[LAK with a full core hole on r2SCAN geometries] amorphous Ga-Zn-O with Ga:Zn = 2:1, O atom (neighbours Ga at 1.89 Å (which has 3 O), Ga at 1.89 Å (4 O), Zn at 1.95 Å (4 O); 3.06 Å from the defect) at an O vacancy (charge 0; the missing O was bonded to 3 Ga; nearest metals Ga at 1.3 Å, Ga at 1.8 Å, Ga at 2.9 Å, Zn at 3.4 Å and Ga at 3.5 Å), 1 eV smearing, energy calibration from the experimental ZnO peak position (remark: such values missed their lab check; a learned potential made the glass; includes a lasting rearrangement of the glass): X-ray absorption onset E_onset at the O K edge (0.25 Mb criterion) = 532.53 eV, absorption-weighted mean photon energy ⟨E⟩ at the O K edge from 528 to 548 eV = 538.88 eV, energy of the 1st of 4 peaks in the oxygen K-edge X-ray absorption spectrum = 534.1 eV, O K-edge XAS peak position (peak 2 of 4) = 539.0 eV, O K-edge absorption peak energy (3rd of 4 peaks) = 543.9 eV, O K-edge NEXAFS peak position (4th of 4) = 546.3 eV
[LAK with a full core hole on r2SCAN geometries] amorphous In-Ga-O with In:Ga = 1:5, O atom (neighbours Ga at 1.87 Å (which has 4 O), Ga at 1.88 Å (4 O), Ga at 1.97 Å (4 O); 1.99 Å from the defect) at an O vacancy (charge +2; the missing O was bonded to 1 In and 2 Ga; nearest metals Ga at 2.1 Å, Ga at 2.3 Å, In at 2.4 Å, Ga at 3.1 Å and Ga at 3.2 Å), 1 eV smearing, energy calibration from the experimental ZnO peak position (remark: such values missed their lab check; a learned potential made the glass; includes a lasting rearrangement of the glass): X-ray absorption onset E_onset at the O K edge (0.25 Mb criterion) = 532.88 eV, absorption-weighted mean photon energy ⟨E⟩ at the O K edge from 528 to 548 eV = 538.98 eV, energy of the 1st of 2 peaks in the oxygen K-edge X-ray absorption spectrum = 534.6 eV, O K-edge XAS peak position (peak 2 of 2) = 539.7 eV
[LAK with a full core hole on r2SCAN geometries] amorphous In-Zn oxide (In:Zn = 1:2), O atom (neighbours In at 2.09 Å (which has 5 O), In at 2.13 Å (6 O), In at 2.27 Å (6 O), Zn at 2.30 Å (5 O)), defect-free, quenched sample 2, 1 eV broadening, energy scale calibrated to ZnO's measured peak (remark: such values missed their lab check; a learned potential made the glass): X-ray absorption onset E_onset at the O K edge (0.25 Mb criterion) = 531.51 eV, absorption-weighted mean photon energy ⟨E⟩ at the O K edge from 528 to 548 eV = 538.12 eV, energy of the 1st of 3 peaks in the oxygen K-edge X-ray absorption spectrum = 533.0 eV, O K-edge XAS peak position (peak 2 of 3) = 537.4 eV, O K-edge absorption peak energy (3rd of 3 peaks) = 539.9 eV
[r2SCAN with a full core hole] amorphous In-Ga-O with In:Ga = 3:1, O atom (neighbours Ga at 1.86 Å (which has 4 O), In at 2.07 Å (6 O), In at 2.09 Å (6 O); 2.92 Å from the defect) at an O vacancy (charge +2; the missing O was bonded to 4 In; nearest metals In at 2.5 Å, In at 2.6 Å, In at 2.7 Å, In at 2.8 Å and Ga at 2.9 Å), 1 eV smearing, energy calibration from the experimental ZnO peak position (remark: such values missed their lab check; a learned potential made the glass): X-ray absorption onset E_onset at the O K edge (0.25 Mb criterion) = 531.92 eV, absorption-weighted mean photon energy ⟨E⟩ at the O K edge from 528 to 548 eV = 538.76 eV, energy of the 1st of 2 peaks in the oxygen K-edge X-ray absorption spectrum = 533.9 eV, O K-edge XAS peak position (peak 2 of 2) = 539.3 eV